Simulation summary

| Formula | Symmetry | System | Method | Remark | Hole mass (harmonic mean over directions) [m_e] |
|---|---|---|---|---|---|
| AlB$_7$N$_8$ | No. 8 | under 2 GPa | vdW-DF-C09 | doubtful | 1.080 |
| Pb$_4$SSe$_2$Te | No. 160 | - | LAK | doubtful | 0.170 |